hollandite-type KMo₄O₈ (I4/m, #87) by r²SCAN -> net spin moment 0.00 μB/atom
CaMn₂Cl₆ (Pnnm, #58) by a study of an altermagnet's splitting in HSE06 (with r²SCAN+U's k-mesh correction) -> average altermagnetic splitting ⟨ΔE⟩ from HSE06 0.052 eV
MoReFeB₂ (Cmmm, #65) by r²SCAN -> ρ 11.55 g/cm^3, atomization energy per atom 6.39 eV atom⁻¹, electronic density of states at the Fermi level N(EF) 0.372 per eV per atom
Ca(SeH)Br (P6₃mc, #186) by G₀W₀@r²SCAN -> offset of the lowest direct bandgap above the fundamental bandgap in one-shot GW before excitonic corrections 0.00 eV
KMgAs (P4/nmm, #129) by r²SCAN+rVV10 -> formation energy -0.85 eV atom⁻¹
NaCaVO₄ (Cmcm, #63) by r²SCAN+rVV10 -> formation energy -2.87 eV atom⁻¹
TlCr₃O₈ (C2/m, #12) by r²SCAN -> cell volume per atom 15.6 Å^3/atom
LuCoGa (P-62m) by r²SCAN -> net spin moment 0.00 μB/atom
GdHg₂Cd (Fm-3m, #225) by r²SCAN -> theoretical band gap 0.00 eV
LaPd2Ga2 (P4/nmm) by r²SCAN -> formation energy -0.87 eV atom⁻¹
Na₂MnO₄ (disodium manganate) (Fd-3m, #227) by r²SCAN -> formation energy -1.71 eV atom⁻¹ [experiment: Na2MnO4 (phase not stated): formation enthalpy -274 kcal/mol]
ordered Hf₁.₅Zr₁.₅N₄ (R-3m, #166) by r²SCAN+rVV10 -> net spin moment 0.00 μB/atom